When the reaction Mo(C6H6)(CO)* → Mo(C6H6)* + CO* on Mo(110) precovered with 8.0 O per nm² (1.12 nm² cell) is calculated with RPBE//rev-vdW-DF2 (remark: the barrier may be too high, as the path starts above the reactants' lowest state; the layer rearranges into a higher form than its reference, and a lower one may exist; the clean surface was searched harder than the layer; it binds differently on the clean surface), the coverage-induced shift of the transition-state energy from its clean-surface value, both relative to the gas phase is 1.58 eV.
When the reaction Al(CH3CH(CH2)CH3)3* → Al(CH3CH(CH2)CH3)2* + CH3CH(CH2)CH3* on Al/Ni-terminated NiAl(110) precovered with 1.8 (Cp) per nm² (slab cell with a surface area of 1.64 nm²) is calculated with rev-vdW-DF2 (remark: this method missed its lab check on clean surfaces' barriers; the saddle has no imaginary mode on a rigid slab; getting through the layer probably has a higher barrier; it binds differently on the clean surface), the coverage-induced shift of the transition-state energy from its clean-surface value, both relative to the gas phase is 0.41 eV.
When the reaction RuCp2* → Ru(Cp)* + (Cp)* on Ru(0001) precovered with 7.5 H per nm² (slab cell with a surface area of 1.59 nm²) is calculated with optB88-vdW//rev-vdW-DF2 (remark: the same calculation in rev-vdW-DF2 missed its lab check on clean surfaces' barriers; DFT didn't follow the whole path; the clean surface's value is doubtful), the coverage-induced shift of the transition-state energy from its clean-surface value, both relative to the gas phase is 0.33 eV.
We ran optB88-vdW//rev-vdW-DF2 on the reaction Al(N(CH3)3)* → Al* + N(CH3)3* on Rh(111) precovered with 11.9 AlF per nm² (slab cell with a surface area of 1.01 nm²) (remark: the same calculation in rev-vdW-DF2 missed its lab check on clean surfaces' barriers; the layer rearranges into a higher form than its reference, and a lower one may exist; the search may have missed a lower arrangement of the layer; only an estimate, as no saddle converged; it binds differently on the clean surface) and found that its coverage-induced shift of the transition-state energy from its clean-surface value, both relative to the gas phase is 2.74 eV.